Calculations on tetragonal Ca<sub>3</sub>LaSi<sub>8</sub> (space group P-4m2) with r²SCAN yield a ΔE<sub>f</sub> of -0.5 eV per atom.
Calculations on trigonal HfZrCrN<sub>3</sub> (space group P3m1) with SevenNet-l3i5 (machine-learned potential) (remark: not the ground state) yield a ΔE<sub>f</sub> of -1.2 eV per atom.
Calculations on tetragonal Sr<sub>2</sub>ZrNbO<sub>6</sub> (space group P4/mmm) with AM05 yield a ΔE<sub>f</sub> of -3.2 eV per atom.
Calculations on NbW (space group I41/amd) with PBE yield a ΔE<sub>f</sub> of -0.1 eV per atom.
Calculations on rhombohedral GeSe (space group R3m) with r2SCAN+rVV10 (remark: doubtful: it includes the strain energy of another functional's geometry) yield a ΔE<sub>f</sub> of -0.2 eV per atom. In the lab, GeSe (Pnma) shows a formation enthalpy of -50.3 kJ/mol (298.15 K).
Calculations on SnGe4Pb (space group P21) with PBEsol yield a ΔE<sub>f</sub> of 0.1 eV per atom.
With BLYP, we obtain for trigonal Cd<sub>2</sub>BiPTe<sub>6</sub> (space group P31m) (remark: doubtful: it includes the strain energy of another functional's geometry) a ΔE<sub>f</sub> of 0.0 eV per atom.
Calculations on rhombohedral ordered Ga<sub>0.5</sub>Al<sub>1.5</sub>O<sub>3</sub> (space group R-3) (ordered, space group R-3, 12% unlike pairs) with revTPSS (remark: doubtful: it includes the strain energy of another functional's geometry) yield a ΔE<sub>f</sub> of -2.8 eV per atom.